Calculated properties

crystal	method	N-H bond length within the adsorbate [Å]	Mo-O bond length within the adsorbate [Å]
surface-bound MoO(NH2)Cl2 on (001)-oriented, Mo/N-terminated beta-phase Mo2N	rev-vdW-DF2	1.02	1.82